| formula | case | functional | remark | E$_{ads}$ for reactive adsorption from the gas phase (negative if exothermic) [eV] |
|---|---|---|---|---|
| adsorbed RuO$_4$ on Si(111):Cl with every surface Si site bearing one Cl | coverage 0.87 per nm², reacted: split into RuO2Cl (with Cl from the surface, on Si) and 2 × O (on Si), 2 Ru-O bonds opened | rev-vdW-DF2//r²SCAN+rVV10 | not checked against measurements; other products may be lower | -4.33 |
| hexafluoroacetylacetone (enol) adsorbed on fluorinated bixbyite In2O3(111), with 3.4 bridging F per nm² | coverage 0.56 per nm², reacted: split into C5HO2F6 (on In) and H (on O), 1 O-H bond opened | rev-vdW-DF2//r²SCAN+rVV10 | not checked against measurements; other products may be lower | -1.37 |
| acetylacetone (enol) adsorbed on bare α-Al2O3(1-102) | coverage 0.82 per nm², reacted: split into C5H7O2 (on Al) and H (on O), 1 O-H bond opened | ωB97M-V//r²SCAN+rVV10 | other products may be lower | -3.15 |
| Zr(NMe2)4 adsorbed on fluorinated rutile SnO2(110), with 4.7 terminal F and 4.7 bridging F per nm² | coverage 0.78 per nm², reacted: its Zr on 2 F, rearranged, and in the adsorbate 1 N-N bond formed | RPBE-D3//r²SCAN+rVV10 | not checked against measurements; electrons probably enter the slab's conduction band, so it's sensitive to the cell and method; depends on the slab's thickness; other products may be lower | -3.68 |
| atomic N adsorbed on α-quartz SiO2(0001) with 9.7 F per nm² | coverage 0.70 per nm², reacted: NO (with O from the surface, on Si) | rev-vdW-DF2//r²SCAN+rVV10 | not checked against measurements; other products may be lower | -1.02 |
| TaCl5 adsorbed on bare AlN(10-10) | coverage 1.08 per nm², reacted: split into TaCl4 (on Al and N) and Cl (on Al), 1 Ta-Cl bond opened | r²SCAN+rVV10 | not checked against measurements; other products may be lower | -5.93 |
| SiMe3(OH) adsorbed on bare monoclinic HfO2(-111) | coverage 0.76 per nm², reacted: split into SiC3H9O (on Hf) and H (on O), 1 O-H bond opened | HSE06-D3//r²SCAN+rVV10 | not checked against measurements; other products may be lower | -2.35 |
| hexafluoroacetylacetone (enol) adsorbed on GaN(0001), with OH on three in four of the top Ga atoms and H2O on the rest | coverage 0.95 per nm², reacted: split into C5HO2F6 (unbound) and H (on O), 1 O-H bond opened | HSE06-D3//r²SCAN+rVV10 | not checked against measurements; the slab has an unscreened polarization field; the surface is metastable, as it has a lower form; other products may be lower | -0.95 |